V3Rh5 in Amm2, neutral V vacancy (site 2 of 3), 32-atom cell
functional: r²SCAN
remark: doubtful: the cells may be in different spin or electronic states, so their differences needn't come from the stated change
DOS near EF (about ±0.4 eV): 0.818 states/eV per atom
M_tot per cell: 10.38 Bohr magnetons

intermetallic LaRhSn2 in C2/m, substitutional Sr on the La site (Sr_La) (14-fold site), site fraction 1/8
functional: vdW-DF-cx
DOS near EF (about ±0.4 eV): 0.517 states/eV per atom

osmium ruthenium arsenide OsRu8As6 in R-3
functional: r²SCAN+SOC
DOS near EF (about ±0.4 eV): 0.659 states/eV per atom

intermetallic Y2Pd6In in P-3m1
functional: LDA+U+SOC
DOS near EF (about ±0.4 eV): 0.386 states/eV per atom